Formula; Space group; System; Theory; Transition level above valence band (+1/0) [eV]; Transition level below conduction band (+1/0) [eV]
monoclinic RbTi2Br9; No. 13; V_Br defect, site 4g at 0.29 0.4 0.45; DD-RSH-CAM; 1.72; 2.18